First-principles data

compound, space group, theory, remark, 589 nm extinction coefficient
Sn2Pb2STe3, P4mm, hybrid DFT (HSE06), doubtful, 3.368